First-principles data

With r2SCAN, we obtain for La2Ir5B4(133) surface (space group No. 69) a surface energy per unit area of 1.86 J/m^2.
Calculations on HfNb2Mo(331) surface (space group No. 216) with r2SCAN yield a surface energy per unit area of 2.35 J/m^2.
With r2SCAN, we obtain for the (001) surface of Sc2NbNi9 (space group P4/mmm) a surface energy per unit area of 2.17 J/m^2.
Calculations on Zr2S(310) surface (space group No. 58) with PBEsol yield a surface energy per unit area of 1.65 J/m^2.
With r2SCAN, we obtain for the (110) surface of K3SiTe3 (space group C2/m) a surface energy per unit area of 0.24 J/m^2.
Calculations on the (101) surface of tetragonal Na3PS4 (space group P-421c) with r2SCAN yield a surface energy per unit area of 0.29 J/m^2.
With r2SCAN, we obtain for the (110) surface of Co7NiSi16 (space group Fm-3m) (no spin) a surface energy per unit area of 1.92 J/m^2.
With r2SCAN, we obtain for Al3BC3(21-30) surface (space group No. 194) a surface energy per unit area of 1.94 J/m^2.
With r2SCAN+U, we obtain for Mg2Mn3O8(10-10) surface (space group No. 186) a surface energy per unit area of 1.28 J/m^2.
With r2SCAN, we obtain for the (210) surface of Ba2Ti5O9 (space group P4/mmm) a surface energy per unit area of 1.26 J/m^2.
Calculations on the (221) facet of Ca2BiO2(AsO4) (space group No. 36) with r2SCAN yield a surface energy per unit area of 0.77 J/m^2.
With r2SCAN, we obtain for K4Zr5O12(11-22) surface (space group No. 164) a surface energy per unit area of 1.01 J/m^2.
Calculations on the (001) facet of nickelphosphide (trinickel phosphide) (spin-paired calculation) with r2SCAN yield a surface energy per unit area of 1.92 J/m^2.
With r2SCAN+rVV10, we obtain for ordered CuTe0.75S0.25(012) surface (space group No. 31) a surface energy per unit area of 0.48 J/m^2.
Calculations on As2TeS2(401) surface (space group No. 12) with r2SCAN+rVV10 yield a surface energy per unit area of 0.21 J/m^2.
With r2SCAN, we obtain for Ho6NiSe5(010) surface (space group No. 12) (spin-paired calculation) a surface energy per unit area of 0.85 J/m^2.